## SiOCH, modeled as methylated amorphous SiO₂ with 2.8 Si-CH₃ and 1.4 OH per nm², reaction benzotriazole → C6H4N3* + H* (by N-H scission, opening one of the surface's Si-O bonds), 1.45 nm² periodic slab, gas held at 10 Pa
transition-state theory on HSE06-D3(BJ)//r2SCAN+rVV10 results
remark: r2SCAN+rVV10 missed its lab check on sticking probabilities; one patch of a glass that a learned potential made; the slab may have a lower form; with estimated vibrations
log10 of the rate constant of the reaction from the adsorbed state in s⁻¹ (250 °C): -6.8

## low-density amorphous InGaZnO₄ (5.24 g/cm³), Zn atom (bonded to 4 O; 3.54 Å from the defect) at an O vacancy (charge 0; the missing O was bonded to 2 Ga and 1 Zn; nearest metals Ga at 1.6 Å, Ga at 1.7 Å, Zn at 2.6 Å, Ga at 3.3 Å and Zn at 3.5 Å)
r²SCAN results
remark: such values missed their lab check; a learned potential made the glass
quadrupole coupling C_Q of ⁶⁷Zn: 20.3 MHz
field-gradient asymmetry η: 0.67